DFT-r2SCAN gives ZrNbMo2N4 (P2/m, No. 10) (+1.5% biaxial strain in the (001) plane) a calculated band gap E_g of 0.00 eV.

DFT-PBEsol gives CsBiNb2O7 (P4/mmm, No. 123) a formation energy per atom of -2.34 eV per atom.

DFT-PBEsol predicts that Ta4WVC6 (P3m1, No. 156) (on the lattice of Ta4WZrC6) has a D(E) averaged from about 0.4 eV below to about 0.4 eV above E_F of 0.413 states/eV per atom.

RPBE predicts that In2Al5As7 (I-4m2, No. 119) has an average electron effective mass of 0.13 m_e.

DFT-r2SCAN gives Nb2S2SeTe (P3m1, No. 156) (remark: doubtful: it includes the strain energy of another functional's geometry) a formation energy per atom of -0.93 eV per atom.

DFT-PBEsol predicts that Bi2MnAlO6 (P4/mmm, No. 123) (at 8 GPa) has a cell volume per atom of 10.5 A^3/atom.

DFT-r2SCAN predicts that YAuH2O4 (Pm, No. 6) has a D(E) averaged from about 0.2 eV below to about 0.2 eV above E_F of 0.298 states/eV per atom.

r²SCANh predicts that Sn2Ge3Te5 (Cm) (+2.4% biaxial strain in the (001) plane, other dimensions held) has a calculated band gap E_g of 0.89 eV.

HSE06@PBE gives MgZn4CdO6 (P3m1, No. 156) (+1.6% biaxial strain in the (0001) plane) a calculated band gap E_g of 1.92 eV.

optB86b-vdW gives C14 TiZn2 (-3% biaxial strain in the (0001) plane) (remark: doubtful) a D(E) averaged from about 0.4 eV below to about 0.4 eV above E_F of 1.087 states/eV per atom.

PET-OMat-S (machine-learned potential) gives a two-dimensional crystal of Bi2Te2S (+3.6% uniaxial strain along a shortest lattice vector) a lowest optical-branch frequency at the BZ center (negative for an imaginary mode) of 32.14 1/cm.

DFT-PBEsol predicts that Sc2InGaO6 (Cm, No. 8) (+2.4% biaxial strain in the (001) plane) has a calculated E_g (direct) of 3.165 eV.

DFT-r2SCAN gives PtCo3V2Si2 (Pm, No. 6) a formation energy per atom of -0.24 eV per atom.

SevenNet-0 (machine-learned potential) predicts that BaSrMnWO6 (F-43m, No. 216) (at 4 GPa) has a cell volume per atom of 13.7 A^3/atom.

PET-OMAD-S (machine-learned potential) gives Cd2Bi (P6/mmm, No. 191) a lowest optical-branch frequency at the BZ center (negative for an imaginary mode) of -28.57 1/cm.

DFT-r2SCAN predicts that AuGa8Sb (C222, No. 21) has a D(E) averaged from about 0.2 eV below to about 0.2 eV above E_F of 0.297 states/eV per atom.